DFT results

## Pb4C3Ge (P-4m2), +3% biaxial strain parallel to (001)
PBE+D3(BJ) results
DOS within ~0.2 eV of EF: 0.212 states/eV per atom

## AlCu3Ag (R3m)
LAK results
DOS within ~0.2 eV of EF: 0.281 states/eV per atom

## VMoTe4 (P2/m)
PBE results
remark: doubtful
DOS within ~0.2 eV of EF: 0.633 states/eV per atom

## GaSbP2 (P3m1)
r2SCAN results
DOS within ~0.2 eV of EF: 0.354 states/eV per atom

## InCuO3 (R3m), uniaxially strained by -2.4% along [0001]
PBE results
DOS within ~0.2 eV of EF: 0.333 states/eV per atom

## Ti2SiGe (C2/m)
revTPSS results
DOS within ~0.2 eV of EF: 0.566 states/eV per atom
mean carrier speed at the Fermi energy: 3.883 10⁵ m/s

## IrCoGeSi (P21), +1.5% uniaxial strain along [100]
LDA results
remark: doubtful
DOS within ~0.2 eV of EF: 0.273 states/eV per atom

## AuAgZn6 (R-3m), at 7.5 GPa
PBEsol+D3(BJ) results
DOS within ~0.2 eV of EF: 0.189 states/eV per atom

## CoPd3Ge2Si2 (Pm)
SCAN results
DOS within ~0.2 eV of EF: 0.275 states/eV per atom

## titanium(III) oxychloride (Pmmn), -3% biaxial strain parallel to (001)
r2SCAN results
DOS within ~0.2 eV of EF: 0.519 states/eV per atom

## hafnium diselenide, ultrathin sheet, using the NbSe2 cell parameters
LDA results
DOS within ~0.2 eV of EF: 0.277 states/eV per atom

## Ni2PAs (C2/m), +0.8% biaxial strain in the (100) plane
PBEsol results
DOS within ~0.2 eV of EF: 0.457 states/eV per atom
strain energy: 1.391 meV/atom
average in-plane stress (tensile positive): 2.163 GPa